DFT results

Within MACE-MPA-0 (machine-learned potential), AlInGa2O6 (space group #146) is found to have a lowest optical phonon frequency at Γ (imaginary shown as negative) of 142.8 cm^-1. Within PBEsol, Cs2FBr (space group #127) is found to have an effective mass of electrons of 0.37 m_e. ZrGeSiN4 (space group #8) was studied in optB88-vdW, where its formation energy equals -0.75 eV/atom. InGa2P3 (space group #156) (-3.6% biaxial strain in the (11-20) plane, other dimensions held) was studied in PET-OMAD-S (machine-learned potential), where its E(ε) − E(0) equals 33.53 meV per atom and its average in-plane stress (σxx + σyy)/2 (tensile > 0) equals -7.354 GPa. Within PBEsol, Ca3BPO3 (space group #194) is found to have a formation energy of -2.42 eV/atom. Within PET-OMAD-S (machine-learned potential), NaLuAg8Sb4 (space group #12) is found to have a bulk modulus of 66 GPa. HfTi2VO8 (space group #115) (+3.6% biaxial strain in the (001) plane, other dimensions held) was studied in PBEsol, where its average nearest-neighbor distance ⟨dNN⟩ equals 1.969 Å, its smallest first-neighbour distance of vanadium equals 1.907 Å and its longest V bond length in the first coordination shell equals 2.002 Å. Mg2SSe (space group P-4m2) (-0.5% uniaxial strain along [110]) was studied in PBEsol, where its average lateral strain equals 0.211 %. Within r2SCAN, Pb3SnTi2O9 (space group #25) is found to have a calculated lowest direct bandgap of 2.525 eV. Within PBE, Hf3P2Se2S (space group #38) (at 3 GPa) is found to have a longest Se bond length in the first coordination shell of 2.610 Å and a (V − V0)/V0 of -3.057 %. Ti3VO8 (space group Cm) was studied in PBE, where its largest on-site spin moment equals 0.893 Bohr magnetons. Within MACE-MPA-0 (machine-learned potential), ZrTa2N3 (space group #139) is found to have a lowest optical phonon frequency at Γ (imaginary shown as negative) of 85.13 cm^-1.